FLi by PBEsol, fully quasi-harmonic => direction-averaged CLTE (PBEsol, full QHA, T = 300 K) 46.6 10⁻⁶/K [experiment: linear thermal expansion coefficient 34.4 10⁻⁶/K (300 K)]
orthorhombic B3CNb5 in Cmcm by DFT-PBEsol => direction-averaged CLTE (PBEsol, full QHA, T = 300 K) 5.2 10⁻⁶/K
skutterudite LaP12Ru4 by DFT-PBEsol => direction-averaged CLTE (PBEsol, full QHA, T = 300 K) 6.4 10⁻⁶/K, magnitude ratio of negative to positive mode contributions to the CTE at 300 K (PBEsol) 0.0 %
ErTl3 in Pm-3m by DFT-PBEsol => direction-averaged CLTE (PBEsol, full QHA, T = 300 K) 24.9 10⁻⁶/K, PBEsol adiabatic pressure derivative of temperature (∂T/∂p)_S at 300 K 11.3 K/GPa
tetragonal P2Ru2Y in I4/mmm by DFT-PBEsol => direction-averaged CLTE (PBEsol, full QHA, T = 300 K) 9.2 10⁻⁶/K, magnitude ratio of negative to positive mode contributions to the CTE at 300 K (PBEsol) 0.0 %
rhombohedral Al6AuDy2Si4 in R-3m by DFT-PBEsol => direction-averaged CLTE (PBEsol, full QHA, T = 300 K) 10.2 10⁻⁶/K, magnitude ratio of negative to positive mode contributions to the CTE at 300 K (PBEsol) 0.0 %
Zr2CuSb3 in P-4m2 by DFT-PBEsol => direction-averaged CLTE (PBEsol, full QHA, T = 300 K) 11.5 10⁻⁶/K, magnitude ratio of negative to positive mode contributions to the CTE at 300 K (PBEsol) 0.0 %
hexagonal CaCdGe in P-62m by PBEsol, fully quasi-harmonic => direction-averaged CLTE (PBEsol, full QHA, T = 300 K) 20.2 10⁻⁶/K
rhombohedral CaN2Zr in R-3m by DFT-PBEsol => direction-averaged CLTE (PBEsol, full QHA, T = 300 K) 9.8 10⁻⁶/K, magnitude ratio of negative to positive mode contributions to the CTE at 300 K (PBEsol) 0.0 %
hexagonal Ga4Nb5 in P6_3/mcm by DFT-PBEsol => direction-averaged CLTE (PBEsol, full QHA, T = 300 K) 7.8 10⁻⁶/K, magnitude ratio of negative to positive mode contributions to the CTE at 300 K (PBEsol) 0.0 %
perovskite CaPdH3 in Pm-3m by PBEsol, fully quasi-harmonic => direction-averaged CLTE (PBEsol, full QHA, T = 300 K) 11.9 10⁻⁶/K
rhombohedral B6Co12Gd in R-3m by DFT-PBEsol => direction-averaged CLTE (PBEsol, full QHA, T = 300 K) 7.3 10⁻⁶/K, degree of cancellation of the positive part of the thermal expansion by negative-γ phonon modes at 300 K with the PBEsol functional 0.0 %